{"formula": "a-SiBCN containing 8 at.% H (Si28B24N54C8H10 cell)", "case": "one He atom, one cell's bottleneck, 8 Si/3 B/11 N ring, center 1.95 Å from nearest pristine-glass atom, min. contact 1.99 Å (He–H)", "xc": "PBE0-D3(BJ) on r²SCAN+rVV10 geometries", "remark": "not checked against measurements; the glass is a bond-switching model", "permeation energy barrier ΔE_perm (top of the easiest pathway through the glass, with the free gas as zero) [eV]": 0.21, "overall diffusion barrier along the optimal minimum-energy path (MEP) through the glass, referenced to the lowest-energy site [eV]": 0.26}